Computed values

We ran r²SCAN on a Zn atom (bonded to 4 O; to 5 O without the defect; 3.61 Å from the defect) at an O vacancy holding two H (charge 0; as two H on metals; the missing O was bonded to 3 In and 1 Zn; nearest metals In at 2.0 Å, In at 2.5 Å, Zn at 2.5 Å, In at 2.7 Å and In at 2.8 Å) in In-Ga-Zn oxide (amorphous, 5:1:3 metal atomic ratio) (remark: such values missed their lab check; a learned potential made the glass; includes a lasting rearrangement of the glass) and found that its ⁶⁷Zn quadrupole coupling constant (C_Q) is 32.4 MHz and its electric field gradient asymmetry parameter is 0.51.

We ran LAK on r²SCAN geometries on a Zn atom (bonded to 6 O; to 5 O without the defect; 3.15 Å from the defect) at an O vacancy holding one H (charge -1; as H on metal; the missing O was bonded to 2 In and 1 Zn; nearest metals In at 1.6 Å, In at 2.1 Å, In at 2.2 Å, Zn at 2.6 Å and Zn at 3.1 Å) in In-Ga-Zn oxide (amorphous, 3:1:1 metal atomic ratio) (remark: such values missed their lab check; a learned potential made the glass; it may ionize in a larger cell; metals trap two of the electrons, and in HSE06 such forms are almost never as stable as charge +1) and found that its ⁶⁷Zn quadrupole coupling constant (C_Q) is -12.2 MHz.